Task: estimate the DFT (LDA) result for a Ti_i^{0} center in Ti6Sn2O (space group #225) (supercell size: 36 atoms).
Answer: electronic density of states near the Fermi level (within about 0.4 eV) 1.039 states/eV per atom

Q: What does DFT (r2SCAN) give for Sc5BiSe4 (space group #71)?
A: The electronic density of states near the Fermi level (within about 0.4 eV) is 0.582 states/eV per atom.

Task: estimate the hybrid DFT (HSE06) result for TaRe3S4Te4 (space group #160).
Answer: electronic density of states near the Fermi level (within about 0.4 eV) 0.279 states/eV per atom

Q: What does DFT-PBEsol give for Nb4Co5Ni3 (space group #6)?
A: The electronic density of states near the Fermi level (within about 0.4 eV) is 1.422 states/eV per atom and the enthalpy of mixing ΔH_mix from the P63/mmc end members NbCo2 and NbNi2 is 6.369 meV per atom.